crystal & space group & method & bulk modulus [GPa] \\
\hline
Zr$_{4}$N$_{2}$SbS & P$\bar{6}$m2 & PBEsol & 172 \\
Co$_{3}$Pt$_{6}$Ni$_{2}$Pd & P$\bar{1}$ & PBEsol & 252 \\
CuIn$_{4}$AlS$_{8}$ & P$\bar{4}$2m & PBEsol & 36 \\
ordered Cs$_{0.5}$Rb$_{1.5}$N$_{3}$I & P4 & PBEsol & 16 \\
TiNb$_{3}$ & Fm$\bar{3}$m & PBEsol & 163 \\
Cd2Cl3Br & Pmm2 & PET-OMat-S+D3(BJ) (machine-learned potential) & 20 \\
Fe$_{5}$Rh & C2/m & MACE-MPA-0 (machine-learned potential) & 188 \\
MgNi$_{3}$Sc$_{4}$ & Im$\bar{3}$m & PBEsol & 95 \\
MgRhZn & Pm & PBEsol & 114 \\
Pb$_{3}$S$_{2}$Br$_{2}$ & C2/m & PET-OMAD-S (machine-learned potential) & 16 \\
KSrIrH6 & F-43m & PBEsol & 37 \\
Cs$_{2}$KIrO$_{6}$ & Fm$\bar{3}$m & PBEsol & 40 \\